{"compound": "K2NbRuO6", "space_group": "Fm-3m", "system": "neutral C interstitial, 30-atom cell", "method": "DFT-PBEsol", "near-Fermi-level density of states (DOS, window half-width ≈ 0.4 eV) [states/eV per atom]": 0.425}
{"compound": "trigonal SrCuTeO₆", "space_group": "#149", "system": "neutral Li at an interstitial site, supercell of 27 atoms", "method": "DFT-HSE06", "remark": "doubtful: the run may have ended in a false, metastable or unconverged electronic or spin state", "near-Fermi-level density of states (DOS, window half-width ≈ 0.4 eV) [states/eV per atom]": 0.136, "spin polarisation of the electronic states near the Fermi level [%]": 99.99, "maximum spin magnetic moment on a single atom [μB]": 0.825}